First-principles data

Task: estimate the DFT (r2SCAN) result for an a-La₂Si₂O₇ gate dielectric on GaN (remark: a learned potential made the glass).
Answer: density of the dielectric 4.480 g/cc and high-frequency dielectric constant of the insulator 3.163

Task: estimate the r2SCAN+rVV10 with HSE06 band edges result for ZrSe₂(0001) (P-3m1) on a GaSe(0001) (P-6m2) substrate.
Answer: valence band step from GaSe to ZrSe₂ -0.34 eV and conduction band step from GaSe to ZrSe₂ -1.27 eV

Q: What does r2SCAN+rVV10 with HSE06 band edges give for CuGaO₂(01-12) (R-3m) on a ScNiSb(100) (F-43m) substrate?
A: The valence band step from ScNiSb to CuGaO₂ is -1.89 eV and the conduction band step from ScNiSb to CuGaO₂ is 0.19 eV.

Task: estimate the DFT (r2SCAN) result for α-Ga₂O₃(0001) contacted by PtSb.
Answer: specific interface energy γi 1.53 J/m^2

Task: estimate the hybrid DFT (HSE06) result for AlInAs₂(112) (P-4m2) [zincblende (110)] on an AlInP₂(112) (P-4m2) [zincblende (110)] substrate, fit 2 (remark: not checked against measurements).
Answer: valence band step from AlInP₂ to AlInAs₂ 0.53 eV and conduction band step from AlInP₂ to AlInAs₂ -0.24 eV

Q: What does r2SCAN+rVV10 give for Cr(110) deposited on graphite-structured C(0001) (remark: this method failed its lab check)?
A: The W_sep is 0.84 J/m^2, the work of adhesion (capped at twice the metal surface energy) is 0.84 J/m^2 and the contact angle is 137 deg.

Task: estimate the hybrid DFT (HSE06) result for interfacial Zr_Ni in NiSi(100)/Si(111) (areal density 1.3 × 10¹⁴ cm⁻²) (remark: another sort of site lies lower; an idealized interface; the same calculation in r2SCAN failed its lab check).
Answer: change in n-type Schottky barrier height (doped − undoped) 0.08 eV

Q: What does DFT (r2SCAN) give for Ni3Si on GaP(001)?
A: The specific interface energy γi is 1.14 J/m^2.

Task: estimate the r2SCAN with HSE06 band edges result for Ti₃In in contact with a-HfO₂ (remark: a learned potential made the glass; doubtful).
Answer: Schottky barrier Φp 4.211 eV

Task: estimate the r2SCAN+rVV10 result for a Fe(110) (Im-3m)/W(110) (Pm-3n) stack.
Answer: W_sep 4.94 J/m^2, minimum distance across the interface d_min 2.38 Å and work function of Fe minus that of W 0.14 eV

Q: What does dielectric-dependent PBE0 give for amorphous Tm2O3 on 3C-SiC (remark: a learned potential made the glass; this method failed its lab check; 4f levels left out)?
A: The theoretical Eg of the dielectric is 5.657 eV.

Task: estimate the r2SCAN+rVV10 with HSE06 band edges result for a Ta₂Te₃(20-1) (C2/m) contact on MgH₂(101) (P4₂/mnm) (remark: this method failed a lab check: a barrier's change between two metals on one substrate).
Answer: Schottky barrier Φn 3.04 eV and Schottky barrier Φp 1.84 eV